Calculated properties

CaTe<sub>2</sub>O<sub>5</sub> (P2<sub>1</sub>/c, #14) by hybrid DFT (HSE06) -> computed energy gap 4.72 eV
Mn<sub>3</sub>SiO<sub>5</sub> (C2/m, #12) by r2SCAN+U -> formation enthalpy -2.22 eV/atom